α-gallium nitride, (Li(Ga) + Si(Ga)) complex, charge +1, spin 1, about C1 symmetry, nucleus: Ga with 4 N at 1.93 to 1.95 Å, 1.95 Å from the atom with the most spin by DD-PBE0 on HSE06 geometries (remark: the isotropic part lacks core polarization) -> isotropic ⁶⁹Ga hyperfine coupling a -47.8 MHz, axial ⁶⁹Ga hyperfine coupling b (A∥ = a + 2b) -0.77 MHz